Calculated properties

DFT-PBEsol run on Hf3TaWSi3N (P-31m, No. 162) finished: incompressibility = 214 GPa
DFT-r2SCAN run on BaPdIn2 (Cmcm, No. 63) finished: incompressibility = 45 GPa
DFT-r2SCAN run on Ti3Pt2CuInSn2 (Imm2, No. 44) finished: incompressibility = 133 GPa
DFT-PBEsol run on CaSc2O4 (Fd-3m, No. 227) finished: incompressibility = 144 GPa
DFT-r2SCAN run on TiTaReAu (P4/nmm, No. 129) finished: incompressibility = 220 GPa
r2SCAN+rVV10 run on HgAl2S4 (Pc, No. 7) finished: incompressibility = 43 GPa
DFT-r2SCAN run on Hg2ReO5 (P21/c, No. 14) finished: incompressibility = 16 GPa
DFT-PBEsol run on Ni4Ga2Ge5 (R-3m, No. 166) finished: incompressibility = 127 GPa
DFT-r2SCAN run on ErMgPd (P-62m, No. 189) finished: incompressibility = 80 GPa
DFT-r2SCAN run on W5RuOsIr5 (P2/m, No. 10) finished: incompressibility = 362 GPa
DFT-r2SCAN run on AgAlSi2As4 (I-4, No. 82) finished: incompressibility = 76 GPa
r2SCAN+D4 run on BSe (R3m, No. 160) finished: incompressibility = 50 GPa